DFT results

YbAu3 (Pmmn, no. 59); r2SCAN; ρ × λ (worst axis): 16.1 ×10⁻¹⁶ Ω m²
Ru6Al5Si (Cmmm, no. 65); r2SCAN; ρ × λ (worst axis): 8.44 ×10⁻¹⁶ Ω m²
ScGaGe (Cmcm, no. 63); r2SCAN; ρ × λ (worst axis): 17.9 ×10⁻¹⁶ Ω m²
MgPdIr2O6 (Cmmm, no. 65); r2SCAN; ρ × λ (worst axis): 49.6 ×10⁻¹⁶ Ω m²; current spin polarisation P: -42 %
CaAu2Ga2 (I4/mmm, no. 139); r2SCAN; ρ × λ (worst axis): 11.8 ×10⁻¹⁶ Ω m²
Ca2Pd2Pt (Immm); r2SCAN; ρ × λ (worst axis): 40.8 ×10⁻¹⁶ Ω m²
MgZr2Ru5B2 (P4/mbm, no. 127); r2SCAN; ρ × λ (worst axis): 21.0 ×10⁻¹⁶ Ω m²
HfCuGaGe (P4/nmm, no. 129); r2SCAN; ρ × λ (worst axis): 12.5 ×10⁻¹⁶ Ω m²
TbAuGe (P63mc, no. 186); r2SCAN; ρ × λ (worst axis): 296 ×10⁻¹⁶ Ω m²
CoRh4Ir4 (I4/mmm); r2SCAN; ρ × λ (worst axis): 9.86 ×10⁻¹⁶ Ω m²
YMo6Se8 (R-3); r2SCAN; ρ × λ (worst axis): 107 ×10⁻¹⁶ Ω m²
Zr3Ni2CuAl3 (P-62m, no. 189); r2SCAN; ρ × λ (worst axis): 62.6 ×10⁻¹⁶ Ω m²
Ti6MnRh5 (Cmmm, no. 65); r2SCAN; ρ × λ (worst axis): 13.7 ×10⁻¹⁶ Ω m²; current spin polarisation P: 13 %
ScZr2Sb (Cmcm); r2SCAN; ρ × λ (worst axis): 28.7 ×10⁻¹⁶ Ω m²
ordered Ba0.5Sr0.5AuBi (P-3m1, no. 164); r2SCAN+rVV10; ρ × λ (worst axis): 846 ×10⁻¹⁶ Ω m²
Nb3PdAg (I4mm); r2SCAN; ρ × λ (worst axis): 25.2 ×10⁻¹⁶ Ω m²
Mg4AgGa2 (Cmmm, no. 65); r2SCAN; ρ × λ (worst axis): 14.9 ×10⁻¹⁶ Ω m²
Ta2Se3 (P21/m, no. 11); r2SCAN; ρ × λ (worst axis): 83.0 ×10⁻¹⁶ Ω m²
SrAg3Sn (Cm, no. 8); r2SCAN; ρ × λ (worst axis): 28.3 ×10⁻¹⁶ Ω m²
Ta3B2 (P4/mbm); r2SCAN; ρ × λ (worst axis): 18.0 ×10⁻¹⁶ Ω m²
TaNb2Ge (I-4, no. 82); r2SCAN; ρ × λ (worst axis): 58.4 ×10⁻¹⁶ Ω m²
NbCr2Si6 (C222); r2SCAN; ρ × λ (worst axis): 270 ×10⁻¹⁶ Ω m²
TaVPt6 (P4/mmm, no. 123); r2SCAN; ρ × λ (worst axis): 39.8 ×10⁻¹⁶ Ω m²; current spin polarisation P: 26 %
YRhPdGe2 (P4/nmm, no. 129); r2SCAN; ρ × λ (worst axis): 27.1 ×10⁻¹⁶ Ω m²